Computed values

We ran r2SCAN shifted to the HSE06 gap on Ti2FeNiSb2 (R3m) and found that its refractive index at 589 nm (across c) is 6.68 and its refractive index at 589 nm (along c) is 6.75.

We ran DFT (r2SCAN) on AlZr2Sc3 (Cmmm) and found that its elastic constant (C11) is 103 GPa, its elastic constant (C12) is 62.8 GPa, its elastic constant (C13) is 54.9 GPa, its elastic constant (C22) is 112 GPa, its elastic constant (C23) is 50.5 GPa and its elastic constant (C33) is 115 GPa.

We ran DFT (r2SCAN) on HoZnIn (P63/mmc) and found that its plasma frequency is 3.93 eV, its rms Fermi velocity is 4.65 ×10⁵ m/s, its resistivity times mean free path is 17.6 ×10⁻¹⁶ Ω m², its lowest plasma frequency is 2.90 eV, its highest plasma frequency is 4.35 eV and its resistivity times mean free path along best axis is 15.4 ×10⁻¹⁶ Ω m².

We ran r2SCAN+rVV10 on C6H4N6O8Pb3 (C2/c) and found that its energy above hull is 9 meV/atom, its cohesive energy is 5.15 eV/atom, its density is 5.08 g/cm³ and its formation energy with spin-orbit coupling is -0.803 eV/atom.

When V2Pd9Sb (P4/mmm) is calculated with DFT (r2SCAN), the electrons per atom (filled shells, Sb 5p) is 3.1 and the band centre from the Fermi level (filled shells, Sb 5p) is -4.92 eV.

When Al2Au8Ca (C2/m) is calculated with DFT (r2SCAN), the mean Bader charge (Ca) is 1.47 e, the mean Bader charge (Au) is -0.66 e and the mean Bader charge (Al) is 1.89 e.

We ran DFT (r2SCAN) on ZrScN (P3m1) and found that its shear modulus is 46.9 GPa, its Young's modulus is 125 GPa, its Poisson ratio is 0.33, its density is 5.12 g/cm³, its hydrostatic bulk modulus is 122 GPa and its universal anisotropy index is 8.9.

When RhF4 (Cmmm) is calculated with r2SCAN+rVV10, the hole mass (along b) is 3.6 m_e, the hole mass (along a) is 5.7 m_e and the hole mass (along c) is 6.9 m_e.

We ran r2SCAN+rVV10 on C7H11NO7 (P2_1) and found that its energy above hull is 159 meV/atom, its cohesive energy is 4.68 eV/atom and its density is 1.69 g/cm³.

We ran DFT (r2SCAN) on CaLaMg2Sn2 (P-3m1) and found that its field gradient Vzz (Sn) is 1.91 ×10²¹ V/m² and its field gradient's asymmetry (Sn) is 0.00.

When Pb2In2Si2O9 (Pna21) is calculated with r2SCAN shifted to the HSE06 gap, the refractive index at long wavelengths is 1.92, the electronic permittivity is 3.69, the refractive index at 589 nm is 1.96, the birefringence at long wavelengths is 0.027, the birefringence at 589 nm is 0.028 and the Abbe number is 31.

When HfLa3Rb3Te8 (R-3m) is calculated with r2SCAN+rVV10, the field gradient Vzz (Rb) is -3.21 ×10²¹ V/m², the field gradient's asymmetry (Rb) is 0.02, the quadrupole coupling size (Rb) is 10.3 MHz, the highest NQR line (Rb) is 5.17 MHz, the field gradient Vzz (La) is 3.62 ×10²¹ V/m² and the field gradient's asymmetry (La) is 0.03.